DFT results

- Hf2PSe2 [R-3m]: r2SCAN+rVV10 E_f -1.50 eV atom⁻¹
- In3IrMg3Rh2 [P-62m]: r2SCAN meta-GGA E_f -0.40 eV atom⁻¹
- Fe2Ni3Rh3 [Pmmm]: r2SCAN meta-GGA E_f -0.11 eV atom⁻¹
- BiHf12In3 [P4/mmm]: r2SCAN meta-GGA E_f -0.15 eV atom⁻¹
- C10H8ClN [Pca21]: r2SCAN+rVV10 E_f -0.04 eV atom⁻¹
- FeGaRh2 [P4/mmm]: r2SCAN meta-GGA E_f -0.51 eV atom⁻¹
- AuCRuSc2 [P4/mmm]: r2SCAN meta-GGA E_f -0.65 eV atom⁻¹
- Ga2Hf2Nb [P4/mbm]: r2SCAN meta-GGA E_f -0.49 eV atom⁻¹
- C10H19Cl2N5O2 [P21]: r2SCAN+rVV10 E_f -0.36 eV atom⁻¹
- V4InGeN2 [P-6m2]: r2SCAN meta-GGA E_f -0.77 eV atom⁻¹
- Mg4PtAg [C2/m]: r2SCAN meta-GGA E_f -0.41 eV atom⁻¹
- Br8KNaPu2 [P2/m]: r2SCAN+U E_f -1.93 eV atom⁻¹